Computed values

Calculations on NbAu5 (space group Cmmm) (-2.4% uniaxial strain along [001]) with optB88-vdW yield a density of states within about 0.2 eV of the Fermi level of 0.862 states/eV per atom, an energy relative to the unstrained cell of 1.050 meV/atom and a uniaxial stress, positive in tension of -0.890 GPa.
Calculations on L12 TiPd₃ (space group No. 221) (ε_[111] = +1.5%, uniaxial) with LAK (remark: doubtful: the average over energy may be far from the value at the Fermi level itself, and can even change the other way) yield a density of states within about 0.2 eV of the Fermi level of 0.636 states/eV per atom and a mean Fermi velocity of 2.073 10⁵ m/s.